Computed values

With r2SCAN, we obtain for GePbC (space group I-4m2) a DOS near EF (about ±0.2 eV) of 0.538 states/eV per atom.

Calculations on Ni4Cu3Ag2 (space group Imm2) with PBEsol yield a DOS near EF (about ±0.2 eV) of 1.074 states/eV per atom, a spin polarisation in the vicinity of the Fermi level of -33.43 % and a maximum local spin moment of 0.177 μB.

Calculations on MoPd (space group Pmma) with OFR2 yield a DOS near EF (about ±0.2 eV) of 0.794 states/eV per atom and a mean Fermi speed of 3.701 10⁵ m/s.

Calculations on Ti₄RuAu (space group P4/mmm) with LDA yield a DOS near EF (about ±0.2 eV) of 0.647 states/eV per atom.

Calculations on NiAs-type TiSe (space group P6₃/mmc) with LDA yield a DOS near EF (about ±0.2 eV) of 0.672 states/eV per atom and a mean Fermi speed of 2.309 10⁵ m/s.

With PBEsol, we obtain for NbWCo₃ (space group Cc) a DOS near EF (about ±0.2 eV) of 0.839 states/eV per atom.

With N12-SX, we obtain for Mg2Ta2Sc (space group I4/mmm) a DOS near EF (about ±0.2 eV) of 0.368 states/eV per atom.

Calculations on ZrPd₅Ag₂ (space group I4/mmm) with PBEsol yield a DOS near EF (about ±0.2 eV) of 0.329 states/eV per atom.

Calculations on Ti₃Mo₅ (space group Im-3m) with TM yield a DOS near EF (about ±0.2 eV) of 1.338 states/eV per atom.

With vdW-DF2, we obtain for Zn₄P (space group Pm-3m) a DOS near EF (about ±0.2 eV) of 0.510 states/eV per atom, a second-order elastic constant C11 of 7.37 GPa, a second-order elastic constant C12 of 14.24 GPa and a second-order elastic constant C44 of -1.97 GPa.

With WC, we obtain for Nb₂Cu (space group P6₃/mmc) (at p = 10 GPa) a DOS near EF (about ±0.2 eV) of 0.876 states/eV per atom.

Calculations on Al₂GaP₂As (space group Immm) (at p = 10 GPa) with HSE06 yield a DOS near EF (about ±0.2 eV) of 0.318 states/eV per atom.